Simulation summary

the gas-phase ion-pair formation e⁻ + C2F5CH2OH → CF3CFCH2OH⁺ (rearranged) + F⁻ + e⁻, parent molecule: 2,2,3,3,3-pentafluoro-1-propanol by PBE0-D3(BJ)//ωB97X-D3(BJ) (remark: not checked against measurements) → 0 K thermochemical threshold energy 9.98 eV
the gas-phase dissociative ionization e⁻ + iPr-amd → CH3CHNC(CH3)NCH(CH3)2⁺ + CH3 + 2 e⁻, parent molecule: the neutral radical of the N,N'-diisopropylacetamidinato ligand by r2SCAN-D4//ωB97X-D3(BJ) (remark: not checked against measurements) → 0 K thermochemical threshold energy 8.71 eV
electron-impact cracking of MoF₅(NCO) gas to MoF₄(NCO)⁺ + F + 2e⁻ by ωB97M-V//ωB97X-D3(BJ) (remark: not checked against measurements) → 0 K thermochemical threshold energy 12.87 eV
gas-phase dissociative electron attachment e⁻ + SbHMe2 → SbMe2 + H⁻ by PBE0-D3(BJ)//ωB97X-D3(BJ) (remark: not checked against measurements) → 0 K thermochemical threshold energy 2.13 eV
gas-phase dissociative electron attachment e⁻ + Si(OH)2(OMe)2 → Si(OH)2(OMe)⁻ + OCH3 by B2GP-PLYP-D3(BJ)//ωB97X-D3(BJ) (remark: not checked against measurements) → 0 K thermochemical threshold energy 4.03 eV
gas-phase dissociative electron attachment e⁻ + ZnMe(SH) → Zn(SH)⁻ + CH3 by r2SCAN-D4//ωB97X-D3(BJ) (remark: not checked against measurements) → 0 K thermochemical threshold energy 1.28 eV
the gas-phase dissociative electron attachment e⁻ + GeHMe2 → GeMe2 + H⁻ by r2SCAN-D4//ωB97X-D3(BJ) (remark: not checked against measurements; a structure keeps a stray imaginary mode) → 0 K thermochemical threshold energy 1.75 eV
polar dissociation of an isolated GaH₃(OH₂) molecule to GaH₃⁻ and H₂O⁺ by electron impact by PBE0-D3(BJ)//ωB97X-D3(BJ) (remark: not checked against measurements) → 0 K thermochemical threshold energy 12.50 eV